Computed values

a free-standing (10-10) La2O3 slab (hexagonal, P-3m1) comprising 8 cation layers (indexed on a 3.9 × 3.9 × 6.1 Å cell, bare) was studied in r²SCAN+rVV10 (remark: not checked against measurements), where its surface stress along the cell's 3.93 Å edge (positive if tensile) equals 3.57 N/m, its surface stress perpendicular to the cell's 3.93 Å edge (positive if tensile) equals -0.77 N/m and its magnitude of the shear surface stress along the cell's 3.93 Å edge equals 0.36 N/m.